DFT results

formula & space group & case & method & electron affinity [eV] \\
\hline
Sn2CGe & R3m & (11-20)-oriented surface, 6.0-Å-thick slab & PBE & 4.18 \\